With r2SCAN, we obtain for KHI$_{2}$ (space group I4/mcm, no. 140) a ΔE$_{f}$ of -1.0 eV per atom.
With r2SCAN, we obtain for Pd$_{3}$O$_{4}$ (space group Cmmm, no. 65) a volume of 12 Å^3/atom.
Calculations on Ba$_{4}$SrAu$_{2}$S$_{2}$O$_{6}$ (space group C2/m, no. 12) with LDA (remark: doubtful: it includes the strain energy of another functional's geometry) yield a mixing enthalpy with respect to I4/mmm Ba$_{4}$SrAu$_{2}$O$_{8}$ and I4/mmm Ba$_{4}$SrAu$_{2}$S$_{8}$ of 84.63 meV atom⁻¹.
Calculations on ZrMoSn$_{2}$S$_{8}$ (space group C2/m, no. 12) with r2SCAN yield a volume of 23 Å^3/atom.
Calculations on V$_{5}$Ga (space group Cmmm, no. 65) with PET-OMat-S (machine-learned potential) yield a wavenumber of the lowest-lying optical phonon at the Brillouin zone centre (negative if imaginary) of 123.8 cm-1.
Calculations on VMo (space group P4/nmm, no. 129) (2 + 2 superlattice) with r2SCAN yield a density ρ of 8.503 g/cm^3, an average nearest-neighbor distance of 2.637 Å, an a of 3.063 Å, a lattice constant c of 6.115 Å, an average distance d$_{avg}$ from Mo to the 8 nearest atoms of 2.666 Å and an average distance d$_{avg}$ from V to the 8 nearest atoms of 2.637 Å.
With BLYP, we obtain for Li$_{3}$SO$_{4}$F (space group P$\bar{4}$3m, no. 215) a highest Gamma-point phonon wavenumber of the calculated cell of 1009 cm-1.
With SCAN+rVV10, we obtain for LiBeZrAu (space group F-43m) a computed band gap of 1.1 eV.
Calculations on Sc$_{2}$O$_{2}$S (scandium oxysulfide) (space group P$\bar{3}$m1, no. 164) with r2SCAN yield a directional harmonic mean hole mass ⟨1/m$_{h}$*⟩⁻¹ of 0.739 m0, an arithmetic mean of the Voigt and Reuss shear moduli of 79.91 GPa, a VRH Young's modulus of 203.5 GPa, an elastic constant C$_{11}$ of 246.5 GPa and an elastic constant C$_{12}$ of 104.8 GPa.
With LDA+U, we obtain for Mg$_{5}$CdO$_{6}$ (space group P$\bar{6}$m2, no. 187) a volume of 12 Å^3/atom.
With PET-OMat-S (machine-learned potential), we obtain for YB$_{6}$ (yttrium hexaboride) (space group Pm$\bar{3}$m, no. 221) a volume of 10 Å^3/atom.
With r2SCAN, we obtain for BeZn3S2Se2 (space group Cmm2) (+0.5% biaxial strain in the (001) plane) (remark: without LO-TO splitting) a highest optical phonon frequency at Γ of 466 cm-1.
Calculations on Pb$_{2}$ZrHfO$_{6}$ (space group R3m, no. 160) with r2SCAN yield a wavenumber of the lowest-lying optical phonon at the Brillouin zone centre (negative if imaginary) of -49.44 cm-1.
Calculations on Y2NiZn (space group Amm2) with rev-vdW-DF2 yield a volume of 21 Å^3/atom.
Calculations on LiInO2 (space group P3m1) with r2SCAN yield a ΔE$_{f}$ of -2.0 eV per atom.
With MACE-MPA-0 (machine-learned potential), we obtain for Sc3Os3Ge2Si (space group P-62m) a wavenumber of the lowest-lying optical phonon at the Brillouin zone centre (negative if imaginary) of 91.24 cm-1.
With HSE06, we obtain for Fe$_{2}$Pt (space group Fd$\bar{3}$m, no. 227) (remark: doubtful) a wavenumber of the lowest-lying optical phonon at the Brillouin zone centre (negative if imaginary) of 104.2 cm-1.
Calculations on rhombohedral perovskite BiAlO$_{3}$ (+2.4% biaxial strain in the (11-20) plane, other dimensions held) with optB88-vdW yield an E$_{strain}$ of 11.38 meV atom⁻¹ and an average in-plane stress (σ$_{xx}$ + σ$_{yy}$)/2 (tensile > 0) of 6.167 GPa.
Calculations on Nb2Ru (space group P-3m1) with SCAN+rVV10 yield a DOS within ~0.2 eV of E$_{F}$ of 0.407 states/eV per atom.
Calculations on Li$_{3}$Ti$_{3}$Ir$_{3}$SnSi$_{2}$ (space group Imm2, no. 44) (+1.5% biaxial strain in the (100) plane) with HSE06 yield a volume of 14 Å^3/atom.
Calculations on Ba$_{2}$Mg$_{2}$Se$_{3}$S (space group Pmm2, no. 25) with HSE06 yield a highest Gamma-point phonon wavenumber of the calculated cell of 308.2 cm-1 and a mixing enthalpy with respect to Pmmn BaMgS$_{2}$ and Pmmn BaMgSe$_{2}$ of -8.150 meV atom⁻¹.
Calculations on Y3AgAl3Ge2 (space group P-62m) with PBEsol (remark: without LO-TO splitting) yield a highest optical phonon frequency at Γ of 294 cm-1.
With vdW-DF3-opt1, we obtain for ZrTe (zirconium monotelluride) (space group P4/nmm, no. 129) (-1.2% biaxial strain in the (001) plane) (remark: without LO-TO splitting) a highest optical phonon frequency at Γ of 196 cm-1.
With HSE06, we obtain for Nb$_{4}$AlC$_{2}$As (space group P$\bar{6}$m2, no. 187) a DOS within ~0.2 eV of E$_{F}$ of 0.307 states/eV per atom.